Simulation summary

Crystal  Symmetry  System  Method  Remark  Result
Zn$_{14}$AgHf  Amm2, no. 38  Ag$_{\mathrm{Zn}}^{0}$ defect (next to 12 Zn), 32 atoms/cell  DFT (r2SCAN)  -  density of electronic states g(E) within roughly 0.4 eV on either side of the Fermi level 0.277 states/eV per atom
PdTeI  P4$_{2}$/mmc, no. 131  Se$_{\mathrm{Te}}$ defect, substituted fraction x = 1/8  optPBE-vdW  doubtful  density of electronic states g(E) within roughly 0.4 eV on either side of the Fermi level 0.529 states/eV per atom
Al$_{5}$Ir$_{4}$Nb  P4/mmm, no. 123  Cd$_{\mathrm{Al}}$ defect (site 3 of 3), substituted fraction x = 1/20  hybrid DFT (HSE06)  -  density of electronic states g(E) within roughly 0.4 eV on either side of the Fermi level 0.162 states/eV per atom
Zr$_{2}$Hf$_{2}$MgN$_{5}$  Cm, no. 8  -  DFT (r2SCAN)  -  density of electronic states g(E) within roughly 0.4 eV on either side of the Fermi level 0.206 states/eV per atom; ΔE$_{mix}$ vs. I4/m MgHf$_{4}$N$_{5}$ and I4/m MgZr$_{4}$N$_{5}$ -1.693 meV/atom
alpha-VSr$_{2}$O$_{4}$  I4/mmm, no. 139  Cr$_{\mathrm{V}}$ defect, substituted fraction x = 1/5  DFT (r2SCAN)  -  density of electronic states g(E) within roughly 0.4 eV on either side of the Fermi level 0.199 states/eV per atom; spin polarisation near the Fermi level 91.95 %; total spin moment m$_{s}$ of the cell 5.999 μB; maximum spin magnetic moment on a single atom 2.369 μB
Sn$_{3}$Si$_{4}$C$_{3}$  Cm, no. 8  V$_{\mathrm{Sn}}^{0}$ defect (site 1 of 3), 30 atoms/cell  HISS  doubtful: a label or description may not fit the structure that was computed  density of electronic states g(E) within roughly 0.4 eV on either side of the Fermi level 0.092 states/eV per atom
Au4In5Sn3  Fmm2  -  PBEsol+D3(BJ)  -  density of electronic states g(E) within roughly 0.4 eV on either side of the Fermi level 0.359 states/eV per atom
Ba2TiFeO6  Fm-3m  neutral Fe vacancy, 40-atom cell  r²SCAN+rVV10  -  density of electronic states g(E) within roughly 0.4 eV on either side of the Fermi level 0.183 states/eV per atom; spin polarisation near the Fermi level 47.22 %; total spin moment m$_{s}$ of the cell 8 μB; maximum spin magnetic moment on a single atom 2.563 μB